Simulation summary

Task: estimate the SCAN+rVV10 result for In3Sn in P63/mmc.
Answer: cell volume per atom 26.1 Å³ per atom

Task: estimate the WC result for Ga in R-3m (remark: doubtful).
Answer: Fermi-surface average of vF 12.66 10⁵ m/s

Task: estimate the r2SCAN+D3(BJ) result for InSb4Te7 in P-3m1 (-0.8% biaxial strain in the (0001) plane).
Answer: lattice parameter a 4.253 Å, c-axis length 24.37 Å, ρ_calc 6.505 g cm⁻³, average nearest-neighbor distance 3.026 Å, smallest first-neighbour distance of tellurium 2.994 Å and longest Te–neighbour distance in the first coordination sphere 3.168 Å

Q: What does r²SCAN give for TiPdGeSi in Pmn21?
A: The theoretical band gap is 0.00 eV.

Task: estimate the vdW-DF3-opt1 result for Pt2Mo-type VNi2 (+2.4% biaxial strain in the (001) plane).
Answer: density of states within about 0.2 eV of the Fermi energy 0.926 states/eV per atom and Fermi-surface average of vF 3.329 10⁵ m/s

Task: estimate the HSE result for MgAlGaHfO6 in R3.
Answer: E_f -2.92 eV per atom

Task: estimate the WC result for ZrRuFeSn in F-43m (on the lattice of ZrRuFeGe).
Answer: magnetic moment per atom 0.00 Bohr magnetons per atom

Task: estimate the PET-OMat-S+D3(BJ) (machine-learned potential) result for O in P41212.
Answer: cell volume per atom 19.8 Å³ per atom

Q: What does GFN1-xTB (tight binding) give for ordered Ge0.875Si0.125 in Cm (+2.25% uniaxial strain along [100])?
A: The cell volume per atom is 24.3 Å³ per atom.

Q: What does GGA-PBEsol give for Mg2Cd3S2Te3 in R3m (on the lattice of Mg2Zn3S2Te3)?
A: The electron effective mass m* is 0.15 m0.

Q: What does r²SCAN give for Ti2WMoCo8 in P3m1 (remark: doubtful)?
A: The ρ_calc is 9.504 g cm⁻³, the average nearest-neighbor distance is 2.451 Å, the lattice parameter a is 4.715 Å, the c-axis length is 7.688 Å and the average Ti-site bond length (16 nearest neighbors) is 2.797 Å.

Q: What does HSE06+D3(BJ) give for C2H6Cd in P21/c?
A: The cell volume per atom is 10.5 Å³ per atom.

Task: estimate the GGA-PBEsol result for Ba2CaNbS6 in C2/m (at 4 GPa).
Answer: density of states within about 0.2 eV of the Fermi energy 0.363 states/eV per atom

Q: What does EAM (force field) give for PtCu3Al6 in P3m1 (+2.4% biaxial strain in the (0001) plane, other dimensions held)?
A: The strain energy Es is 10.18 meV atom⁻¹ and the avg. in-plane stress (+ = tension) is 3.815 GPa.

Task: estimate the r²SCAN result for Pd4Ag2ZnGa in P4/mmm.
Answer: theoretical band gap 0.00 eV

Task: estimate the HSE06+D3(BJ) result for NbWMoS6 in P3m1.
Answer: incompressibility 74 GPa

Q: What does GGA-PBEsol give for Al4NP2Sb in Amm2?
A: The density of states within about 0.2 eV of the Fermi energy is 0.181 states/eV per atom.

Task: estimate the r²SCAN result for Ta2MoO8 in Cmm2 (at 15 GPa) (remark: doubtful).
Answer: electron effective mass m* 0.57 m0

Q: What does GGA-PBEsol give for Al3Sc2In2N7 in I4/mmm (-0.75% biaxial strain in the (001) plane)?
A: The electron effective mass m* is 0.26 m0.

Task: estimate the rSCAN result for orthorhombic AgCNS in Pnnm.
Answer: theoretical lowest direct bandgap 2.724 eV

Q: What does HSE give for SrCa2Ga4O9 in R32?
A: The theoretical lowest direct bandgap is 4.200 eV.

Q: What does WC give for Y3PdAg2 in P4/mmm (on the lattice of Y3PdZn2)?
A: The density of states within about 0.2 eV of the Fermi energy is 0.730 states/eV per atom.

Q: What does r²SCAN give for SrCu3O4 in P4/mmm (remark: doubtful)?
A: The magnetic moment per atom is 0.15 Bohr magnetons per atom.

Task: estimate the GGA-PBEsol result for Cs4Cu2PBi in Amm2.
Answer: k at 193 nm 1.072